First-principles data

orthorhombic ordered Al0.25In0.5Ga0.25Te (I222, #23) / PET-MAD-S 1.6 (machine-learned potential) / maximum phonon frequency at Γ (simulation cell): 209.2 cm^-1
rhombohedral ordered Ba0.5Sr0.5TiO3 (R3m, #160) / PBE / maximum phonon frequency at Γ (simulation cell): 775.8 cm^-1
tetragonal ordered Al0.5Ga0.5Sb (P-4m2, #115) / r²SCAN+D3(BJ) / maximum phonon frequency at Γ (simulation cell): 334.8 cm^-1 / mixing enthalpy with respect to F-43m GaSb and F-43m AlSb: 4.400 meV/atom
cubic Rb2TeBr6 (rubidium hexabromotellurate(IV)) (Fm-3m, #225) / LDA / maximum phonon frequency at Γ (simulation cell): 203.1 cm^-1
tetragonal tin lead sulfide SnPbS2 (P4/mmm, #123) / r²SCAN / maximum phonon frequency at Γ (simulation cell): 128.9 cm^-1
orthorhombic ordered Cs0.5Rb0.5TlBr0.5Cl2.5 (Imm2, #44) / MACE-MPA-0 (machine-learned potential) / maximum phonon frequency at Γ (simulation cell): 229.9 cm^-1
wurtzite MgO (P63mc) / PBE / maximum phonon frequency at Γ (simulation cell): 533.0 cm^-1
zinc blende Si0.5Ge0.5 / MACE-MPA-0 (machine-learned potential) / maximum phonon frequency at Γ (simulation cell): 315.1 cm^-1 / mixing energy relative to Ge and Si in the Fd-3m structure: 27.19 meV/atom
cubic ordered Al0.75In0.25N (Pm-3m, #221) / PBEsol / maximum phonon frequency at Γ (simulation cell): 736.1 cm^-1 / mixing enthalpy with respect to Fm-3m AlN and Fm-3m InN: 255.5 meV/atom
cubic ordered PbSe0.25S0.75 (Pm-3m, #221) / PET-OMAD-S (machine-learned potential) / maximum phonon frequency at Γ (simulation cell): 100.6 cm^-1 / mixing enthalpy with respect to Fm-3m PbS and Fm-3m PbSe: 8.498 meV/atom
trigonal ordered In0.5Al0.125Ga0.375S0.25Se0.75 (P3m1, #156) / PET-OMat-S+D3(BJ) (machine-learned potential) / maximum phonon frequency at Γ (simulation cell): 365.7 cm^-1
rhombohedral LuAlO3 (lutetium orthoaluminate) (R3c, #161) / r²SCAN / maximum phonon frequency at Γ (simulation cell): 773.7 cm^-1